Simulation summary

Calculations on the (210) surface of Zn2TiO4 (Pnma) with r2SCAN yield a specific surface energy of 0.69 J/m2.
With r2SCAN+rVV10, we obtain for Ga15OsSi8Te8 (C2, #5) a formation energy per atom of -0.10 eV/atom.
Calculations on Nb3S2 (I4/mmm) with r2SCAN+rVV10 yield a crystallographic density Dx of 6.61 g/cm^3, an E_hull (compound itself excluded from the hull) of 69 meV atom⁻¹, an atomisation energy per atom of 6.18 eV/atom and a Fermi-level density of states of 0.41 per eV per atom.
Calculations on O22Ti13 (Cmce, #64) with r2SCAN yield a crystallographic density Dx of 4.01 g/cm^3, an E_hull (compound itself excluded from the hull) of 28 meV atom⁻¹, an atomisation energy per atom of 6.74 eV/atom and a Fermi-level density of states of 0.21 per eV per atom.
Calculations on Al2OsPd (P4/mmm, #123) with r2SCAN yield a V/N of 13.8 Å³ per atom.
Calculations on the (10-11) face of Al2CeGe2 (P-3m1, #164) with r2SCAN+rVV10 yield an electron work function of 3.40 eV.
Calculations on AgBaSe3Y (Cmcm, #63) with r2SCAN+rVV10 yield a formation energy per atom of -1.82 eV/atom.
Calculations on a sodium interstitial defect in IrO6Sc3 (R-3, #148) with the study of a defect (r2SCAN, against HSE06's band edges) yield a defect formation energy for a midgap Fermi level, minimized over the allowed atomic chemical potentials of 3.53 eV and an interstitial formation energy at mid-gap (elemental reference) of 1.43 eV.